## cubic TiPdNiSn(1 1 0) (F-43m), 8.8 Å film
LDA results
work function: 4.66 eV

## monoclinic SnSi (P2<sub>1</sub>)
PBEsol results
electronic DOS in a window of about ±0.4 eV centered on the Fermi energy: 0.294 states/eV per atom

## trigonal SrInP (P3m1), thallium replacing indium, 1 in 9
r²SCAN results
cell length a: 4.197 Å
lattice constant c: 5.656 Å
⟨d⟩ from the doped site to its 3 NNs: 2.815 Å
relative change in volume per atom: 0.295 %

## Sr2Nb2O7 (C2/m), (110) surface, 16.9 Å film
rMS-RPBEl results
ionisation energy: 6.00 eV

## monoclinic Mg<sub>3</sub>HfTi<sub>2</sub>N<sub>6</sub> (C2/m)
r²SCAN results
cell length a: 5.313 Å
lattice constant b: 9.208 Å
lattice constant c: 5.325 Å
volumetric mass density: 5.827 g cm⁻³
mean nearest-neighbor separation: 2.126 Å
β (conventional cell): 109.4 degrees

## tetragonal LaZnAl (P4/nmm), yttrium replacing lanthanum, 12.5% Y
r²SCAN results
cell length a: 4.311 Å
lattice constant c: 7.482 Å
⟨d⟩ from the doped site to its 9 NNs: 3.167 Å
relative change in volume per atom: -1.468 %

## tetragonal UNi<sub>2</sub>As<sub>2</sub> (P4/nmm)
PBEsol results
cell length a: 4.133 Å
lattice constant c: 9.027 Å
volumetric mass density: 10.88 g cm⁻³
mean nearest-neighbor separation: 2.458 Å
minimum interatomic distance: 2.274 Å

## Li2SrPH (Cmcm)
PET-OMAD-S (machine-learned potential) results
modulus of rigidity (Hill average): 31.91 GPa
Young's modulus (Voigt–Reuss–Hill average): 75.90 GPa
max. Γ phonon freq. (computed cell): 991.2 cm^-1
Poisson's ratio (Voigt–Reuss–Hill average): 0.189
isotropic aggregate V<sub>P</sub>: 5.462 km/s
transverse elastic wave velocity in the polycrystal: 3.382 km/s